Calculated properties

At the r²SCAN level, ZnPt5V4 [P4/mmm] shows a nearest neighbours (V–Pt) of 2.68 Å and a nearest neighbours (Pt–Zn) of 2.70 Å. At the r²SCAN level, AuNiV4C2 [P-6m2] shows a states at the Fermi level per eV per atom of its element (V 3d) of 0.97, a states at the Fermi level per eV per atom of its element (Ni 3d) of 0.60, a states at the Fermi level per eV per atom of its element (Au 5d) of 0.11 and a states at the Fermi level per eV per atom of its element (C 2p) of 0.035. According to r²SCAN, Ga3Rh2Ca [P6/mmm] has a plasma frequency of 3.72 eV, a rms Fermi velocity of 3.73 ×10⁵ m/s, a resistivity times mean free path of 16.0 ×10⁻¹⁶ Ω m², a lowest plasma frequency of 2.32 eV, a highest plasma frequency of 5.54 eV and a resistivity times mean free path along best axis of 8.77 ×10⁻¹⁶ Ω m². According to r2SCAN+U+rVV10, CoSrKBr5 [C2/c] has an energy above hull of 66 meV/atom and a density of 3.45 g/cm³. According to r2SCAN shifted to the HSE06 gap, Zn3K2S4 [Ibam] has an onset of direct absorption at 1 per μm of 3.85 eV, a computed onset above band gap of 0.08 eV, an onset of direct absorption at 10 per μm of 4.68 eV, a direct absorption at 589 nm of 0.00 per μm and an efficiency of an ideal solar cell 0.5 μm thick by direct absorption of 0.2 %. At the r²SCAN level, CuSc3C4 [Immm] shows a permittivity at 633 nm (ε1) of 0.69 and a permittivity at 633 nm (ε2) of 11. According to r²SCAN, Ir9Ti2Sc [P4/mmm] has a mean Bader charge (Sc) of 1.64 e, a mean Bader charge (Ti) of 1.64 e and a mean Bader charge (Ir) of -0.55 e. According to r2SCAN+rVV10, TeS [P1] has an energy above hull of 38 meV/atom, a cohesive energy of 2.75 eV/atom, a density of 4.64 g/cm³ and a formation energy with spin-orbit coupling of 0.039 eV/atom. At the r²SCAN level, Ni9Sc2Y [R-3m] shows a states at the Fermi level of 0.82 per eV per atom. At the r²SCAN level, Mo2ScTlO8 [P-3m1] shows a bulk modulus of 38 GPa. At the r²SCAN level, Sc2Pr2SrO7 [I4/mmm] shows a mean electron effective mass of 0.68 electron masses. At the r²SCAN level, NaTlPdF6 [P42nm] shows a formation energy of -2.04 eV per atom. At the r²SCAN level, ordered Ba0.5Ca0.5Au5 [Pmmm] shows a permittivity at 633 nm (ε1) of -4.5 and a permittivity at 633 nm (ε2) of 12. At the r²SCAN level, Ga4AuSr2Ge3 [P-4m2] shows an electrons per atom (filled shells, Ge 4s) of 1.4, a band centre from the Fermi level (filled shells, Ge 4s) of -8.76 eV, an electrons per atom (filled shells, Ge 4p) of 3.0 and a band centre from the Fermi level (filled shells, Ge 4p) of -3.58 eV. According to r²SCAN, RhSr4O6 [R-3c] has an effective density of valence states at 300 K of 1.5e+20 per cm³, a distance to the next valence band of its spin of 0.00 eV and a distance to the valence top of the other spin of 0.19 eV. At the r²SCAN level, dipotassium zinc diphosphate [P4_2/mnm] shows a mean electron effective mass of 0.51 electron masses.